| Compound | System | Method | Remark | C 1s core ionization energy (relative to the vacuum level of the surface with no adsorbate, calibrated using one experimental peak) [eV] |
|---|---|---|---|---|
| (101)-oriented α-cristobalite SiO2 with a single-silanol surface concentration of 4.9 × 10¹⁴ cm⁻² | C atom (in C4H10InO3; bonded to 3 H and C; one of 2 alike) of the adsorbed product of the step O-InEt2* + O3 → O-InEt(OOOEt)* (earlier: InEt3 binds at O-H and loses Et as C2H6), surface concentration Γ = 0.61 nm⁻² | HSE06 ΔSCF on r2SCAN+rVV10 geometries | its lab check passed, but had no case like this; the product may have lower forms | 290.34 |